Calculated properties

Nd2Ni2Al (space group #71), (013)-oriented surface, NM calculation by r²SCAN → work function 3.22 eV
Ba3Ir2O9 (space group R-3c) by r2SCAN+rVV10 → shear modulus 39 GPa, Young's modulus 101 GPa
CeNi5 (space group #191), elements: metals by r²SCAN (remark: another defect is cheaper) → energy of the cheapest swap of two unlike atoms 4.56 eV
TlBaHfTaO6 (space group #216) by r²SCAN → hole self-trapping energy 0.01 eV, depth of the self-trapped hole's level 1.29 eV
FeNi3 (space group #123) by r²SCAN → formation energy -0.04 eV/atom
Ag2S2O7 (space group C2/c) by G0W0 with spin-orbit coupling → computed band gap 5.45 eV
CuS4O13 (space group #14) by r2SCAN+U+rVV10 → bulk modulus 20 GPa
LaGaTe2 (space group #11), neutral Te vacancy defect (VTe) by r²SCAN → change of the net moment by a vacancy 0.00 μB